r2SCAN + one-dimensional multiphonon theory with HSE06 coupling run on β-Ga2O3 (space group C2/m), Li on Ga's site next to a vacancy of O, on the Ga site with 4 O neighbours at a mean 1.84 Å and the O site with 3 Ga neighbours at a mean 1.91 Å, net spin 1 μB at charge +1 and 0 μB at charge 0 (remark: other routes probably dominate; such values missed their lab check badly, and real capture can be far faster) finished: σ_n (direct multiphonon, 300 K, q = +1) = 1.8e-20 cm²